Computed values

RPBE predicts that Ga at the [001] Σ13 (320) symmetric tilt grain boundary in fcc Cu (one solute atom per 0.69 nm²) (remark: only its sign in r2SCAN was checked against measurements) has a Rice-Wang change in the work of separation per solute atom (negative if embrittling) (solute at its most stable site on either fracture surface) of -0.23 eV.